Computed values

Formula & Symmetry & System & Functional & Result \\
\hline
AgK₃Rb₂O₂Te & Pmm2, orthorhombic & +2% biaxial strain in the (100) plane & DFT-r2SCAN & distance from potassium to the furthest atom in its first coordination sphere 2.834 Å; (100) out-of-plane strain -1.132 % \\
KRbO₂ & C2/c, monoclinic & +2.25% uniaxial strain along [001] & DFT-HSE06 & distance from potassium to the furthest atom in its first coordination sphere 2.887 Å; strain averaged over the two transverse directions -0.697 % \\